Calculated properties

bare Cu(111), reaction [C6H6N]* + Ru(acac)2(CO)2 → acac* + [C6H6N]Ru(acac)(CO)2 (Ru(acac)2(CO)2 = bis(acetylacetonato)dicarbonylruthenium) at a full inhibitor layer of aniline (bound by aniline → C6H6N* + ½ H2; 5.4 per nm²), less one molecule per cell,, 1.48 nm² cell, gas at 10 Pa by transition-state theory on rev-vdW-DF2//r2SCAN+rVV10 (remark: not checked against measurements; a surface atom is drawn up, over an unknown barrier; an inhibitor lifts off the surface, over an unknown barrier; from a constrained structure, not a true saddle; the final products' energy is unknown; with estimated vibrations) -> log10 of net reaction events per site per second at 150 °C, disregarding competing reactions -31.1, log10 of net reaction events per site per second at 250 °C, disregarding competing reactions -25.6, log10 of net reaction events per site per second at 350 °C, disregarding competing reactions -21.8